First-principles data

1. reactant-side complex (gas-phase oxidative addition, Ru(C₆H₆) + CH₃OH → RuH(C₆H₆)(CH₃O)), total spin 1: PW6B95-D3(BJ)//ωB97X-D3(BJ) (ωB97X-V for some structures) (remark: not checked against measurements) H − H(separated reactants) at 298 K -52.6 kJ/mol
2. product adduct in the gas-phase ligand-exchange reaction of MoOF₄ with Al(CH₃)₂Cl to give MoOClF₃ and Al(CH₃)₂F, multiplicity: singlet: PW6B95-D3(BJ)//ωB97X-D3(BJ) (ωB97X-V for some structures) (remark: not checked against measurements) H − H(separated reactants) at 298 K -120.1 kJ/mol
3. reactant complex (RC) for the insertion reaction MoCl₄ + SiH₂ → Mo(SiH₂Cl)Cl₃ in the gas phase, total spin 1: ωB97M-V//ωB97X-D3(BJ) (remark: not checked against measurements) H − H(separated reactants) at 298 K -99.6 kJ/mol
4. the reactant complex of the gas-phase reaction Hf(N(CH3)2)4 + Si(NH2)4 → Hf(NHSi(NH2)3)(N(CH3)2)3 + HN(CH3)2, singlet; second reactant: a molecular model of an amino group; surface modeled: silicon nitride: PW6B95-D3(BJ)//ωB97X-D3(BJ) (remark: not checked against measurements) H − H(separated reactants) at 298 K -82.9 kJ/mol
5. intermediate of the gas-phase oxygen transfer WO3 + CO → WO2 + CO2, in the singlet state, with the new bonds and those yet to be cleaved: PBE0-D3(BJ)//ωB97X-D3(BJ) (remark: not checked against measurements) H − H(separated reactants) at 298 K -112.7 kJ/mol
6. reactant complex of the gas-phase ligand exchange Mo(CH2CHCH2)Cp(CO)2 + Zn(C2H5)2 → Mo(C2H5)Cp(CO)2 + Zn(CH2CHCH2)(C2H5), multiplicity: singlet: PW6B95-D3(BJ)//ωB97X-D3(BJ) (remark: not checked against measurements) H − H(separated reactants) at 298 K 18.7 kJ/mol
7. the reactant complex of the gas-phase oxidative addition W(CO)5 + Si2H6 → W(SiH3)2(CO)5, singlet: PW6B95-D3(BJ)//ωB97X-D3(BJ) (remark: not checked against measurements) H − H(separated reactants) at 298 K -97.5 kJ/mol
8. reactant complex of the gas-phase protolysis Al(CH3CH(CH3)O)(CH3)2 + HCOOH → Al(HCOO)(CH3)2 + CH3CH(CH3)OH, multiplicity: singlet: ωB97M-V//ωB97X-D3(BJ) (remark: not checked against measurements) H − H(separated reactants) at 298 K -42.8 kJ/mol
9. product adduct in the gas-phase ligand-exchange reaction of Si(CH₃)₄ with BH₃ to give SiH(CH₃)₃ and BH₂CH₃, multiplicity: singlet: r²SCAN-D4//ωB97X-D3(BJ) (remark: not checked against measurements) H − H(separated reactants) at 298 K -52.0 kJ/mol
10. reactant complex of the gas-phase protolysis Ir(Me-amd)(CO)2 + N2H4 → Ir(NH2NH)(CO)2 + HMe-amd, singlet; HMe-amd: N,N'-dimethylacetamidine, Me-amd: N,N'-dimethylacetamidinate: PBE0-D3(BJ)//ωB97X-D3(BJ) (remark: not checked against measurements) H − H(separated reactants) at 298 K -24.7 kJ/mol
11. pre-reactive complex for gas-phase ligand exchange between InF₃ and SiH₃N(CH₃)₂ to give In(N(CH₃)₂)F₂ and SiH₃F, multiplicity: singlet: PBE0-D3(BJ)//ωB97X-D3(BJ) (remark: not checked against measurements) H − H(separated reactants) at 298 K -132.9 kJ/mol
12. reactant complex of the gas-phase protolysis MoCp(CO)2(NO) + HCOOH → Mo(HCOO)(CO)2(NO) + CpH, multiplicity: singlet: ωB97M-V//ωB97X-D3(BJ) (remark: not checked against measurements) H − H(separated reactants) at 298 K -28.6 kJ/mol
13. reactant complex (RC) for the insertion reaction MoO₂Cl₂ + SiCl₂ → MoO₂(SiCl₃)Cl in the gas phase, multiplicity: singlet: PW6B95-D3(BJ)//ωB97X-D3(BJ) (remark: not checked against measurements) H − H(separated reactants) at 298 K -50.2 kJ/mol
14. the reactant complex of the gas-phase reaction MoO2Cl2 + C6H5OH → MoO(OC6H5)(OH)Cl2, singlet; second reactant: a molecular model of a phenolic hydroxyl; surface modeled: an oxidised carbon mask, or a resist: PBE0-D3(BJ)//ωB97X-D3(BJ) (remark: not checked against measurements) H − H(separated reactants) at 298 K -27.9 kJ/mol
15. the reactant complex of the gas-phase ligand exchange SiH(CH3)3 + AlH3 → SiH2(CH3)2 + AlH2(CH3), singlet: ωB97M-V//ωB97X-D3(BJ) (remark: not checked against measurements) H − H(separated reactants) at 298 K -39.7 kJ/mol
16. reaction intermediate of AlF₃ + TiCl₄ → AlClF₂ + TiCl₃F (ligand exchange, gas phase), in the singlet state, with the new bonds and those yet to be cleaved: ωB97M-V//ωB97X-D3(BJ) (remark: not checked against measurements) H − H(separated reactants) at 298 K -91.5 kJ/mol
17. product adduct in the gas-phase ligand-exchange reaction of IrCl₃ with AlH₃ to give IrHCl₂ and AlH₂Cl, total spin 1: PBE0-D3(BJ)//ωB97X-D3(BJ) (remark: not checked against measurements; strong spin-orbit coupling is left out) H − H(separated reactants) at 298 K -354.7 kJ/mol
18. complex of WCl₄ with SiH₃Cl produced in the gas-phase abstraction reaction between WCl₅ and SiH₃, total spin 1: ωB97M-V//ωB97X-D3(BJ) (remark: not checked against measurements; strong spin-orbit coupling is left out) H − H(separated reactants) at 298 K -243.8 kJ/mol
19. the product complex of the gas-phase silylation Mo((CH3)3CN)2(N(CH3)2)2 + SiH4 → Mo((CH3)3CN)2(N(CH3)2)(SiH3) + HN(CH3)2, singlet: PW6B95-D3(BJ)//ωB97X-D3(BJ) (remark: not checked against measurements) H − H(separated reactants) at 298 K -10.4 kJ/mol
20. association complex formed by InF₃ and SiH₂Cl₂ in the gas phase before they exchange ligands to yield InClF₂ and SiH₂ClF, multiplicity: singlet: ωB97M-V//ωB97X-D3(BJ) (remark: not checked against measurements) H − H(separated reactants) at 298 K -60.6 kJ/mol
21. product adduct in the gas-phase ligand-exchange reaction of AlF₃ with SiH₂I₂ to give AlF₂I and SiH₂FI, multiplicity: singlet: PW6B95-D3(BJ)//ωB97X-D3(BJ) (remark: not checked against measurements) H − H(separated reactants) at 298 K -81.8 kJ/mol
22. reactant complex of the gas-phase abstraction Ir(MeCp)(chd) + NH2 → Ir(cyclo[CH2CHCHCHCHCH])(MeCp) + NH3, doublet; chd: 1,3-cyclohexadiene: PBE0-D3(BJ)//ωB97X-D3(BJ) (remark: not checked against measurements) H − H(separated reactants) at 298 K -85.1 kJ/mol
23. reaction intermediate of ScBr₃ + Zn(C₂H₅)₂ → Sc(C₂H₅)Br₂ + Zn(C₂H₅)Br (ligand exchange, gas phase), 2S+1 = 1, bonds present: old and new, off-path structure: PBE0-D3(BJ)//ωB97X-D3(BJ) (remark: not checked against measurements) H − H(separated reactants) at 298 K -132.2 kJ/mol
24. reactant complex of the gas-phase abstraction Ru(CH2CHCHCH2)(PhEt) + Cl → Ru(cyclo[C(CH2CH2)CHCHCHCHCH])(CH2CHCHCH2) + HCl, doublet; PhEt: ethylbenzene: PBE0-D3(BJ)//ωB97X-D3(BJ) (remark: not checked against measurements) H − H(separated reactants) at 298 K -171.2 kJ/mol